First-principles data

Compound	Symmetry	System	Functional	Remark	Result
LiPt	Pm3̄m, no. 221	-	PBE	-	DOS near EF (about ±0.2 eV) 0.350 states/eV per atom; mean Fermi velocity ⟨vF⟩ 10.22 10⁵ m/s; arithmetic mean of the Voigt and Reuss shear moduli 47.25 GPa; polycrystalline Young's modulus (Hill) 124.0 GPa; stiffness matrix element C11 146.9 GPa; stiffness matrix element C12 92.12 GPa
1T-nickel ditelluride	-	-	rev-vdW-DF2	-	DOS near EF (about ±0.2 eV) 0.558 states/eV per atom
ZrMoN₂	P3̄m1, no. 164	lattice fixed to that of TiMoN₂	PBE	-	DOS near EF (about ±0.2 eV) 0.298 states/eV per atom; mean Fermi velocity ⟨vF⟩ 3.905 10⁵ m/s
CaYPS	P4/mmm, no. 123	biaxially strained by -2.4% in the (100) plane	PBE	-	DOS near EF (about ±0.2 eV) 0.033 states/eV per atom
B2 PdMg	-	-	PBE	-	DOS near EF (about ±0.2 eV) 0.429 states/eV per atom
InGaPBi	Pmm2, no. 25	-	PBEsol	-	DOS near EF (about ±0.2 eV) 0.118 states/eV per atom
GaAlNSb	R3m	-	r2SCAN	doubtful	DOS near EF (about ±0.2 eV) 0.236 states/eV per atom; mean Fermi velocity ⟨vF⟩ 9.628 10⁵ m/s
Sr₂TiNbO₆	P4/mmm, no. 123	biaxially strained by +1.5% in the (001) plane	PBE	-	DOS near EF (about ±0.2 eV) 0.217 states/eV per atom; strain energy Es 6.085 meV per atom; direction-averaged in-plane stress σip (positive for tension) 5.105 GPa